Calculated properties

r2SCAN+rVV10 predicts that Sc2CuAl [P4/mmm] has a net moment of 0.00 μB per atom.
r2SCAN+rVV10 gives BaAgSeF [P4/nmm, tetragonal] a net moment of 0.00 μB per atom.
r2SCAN predicts that BeAl2SiN4 [I-42m, tetragonal] has an energy of formation of -1.47 eV per atom.
r2SCAN+rVV10 predicts that Rb2NaCeBr6 [Fm-3m, cubic] has a density of 3.69 g/cm³, an energy above competing phases of 74 meV/atom and a cohesive energy of 3.60 eV/atom.
r2SCAN predicts that ordered In0.5Al0.5N [P3m1, trigonal] has a density of 5.46 g/cm³, an energy above competing phases of 128 meV/atom and a cohesive energy of 4.63 eV/atom.
r2SCAN predicts that the (001) surface plane of Pa5Sc3 [P4/mmm, tetragonal] has a surface energy of 1.25 J/m².
r2SCAN predicts that the (110) surface plane of Mg2TeO5 [Cmcm, orthorhombic] has a surface energy of 0.84 J/m².
r2SCAN gives the (310) surface plane of Sr3MgGe2O8 [C2/c, monoclinic] an ionization potential of 6.10 eV.
r2SCAN+rVV10 predicts that ordered Cs0.75Na0.25O2 [I-42m, tetragonal] has a net moment of 0.00 μB per atom.
r2SCANh gives BiIn7Si8O28 [C2, monoclinic] a calculated band gap of 4.08 eV.
r2SCAN gives Ti4ZnAl5 [P4/m, tetragonal] a density of 4.13 g/cm³, an energy above competing phases of 6 meV/atom, a cohesive energy of 4.25 eV/atom and a states at Fermi level of 0.53 per eV per atom.
r2SCAN gives ordered CdTe0.2S0.8 [I-4, tetragonal] an energy of formation of -0.75 eV per atom.
PBEsol gives Y7SbS5 [Cmcm] a shear modulus of 40 GPa and a Young's modulus of 104 GPa.
r2SCAN predicts that the (211) surface of NiSbSe [P213] (no spin) has a surface energy of 0.65 J/m².
HSEsol gives FeAl15Sn8O32 [P1, triclinic] a calculated band gap of 3.41 eV.
r2SCAN predicts that a neutral S vacancy in Cu2CdSiSe2S2 [C2] (S-rich) has a defect formation energy of 2.78 eV.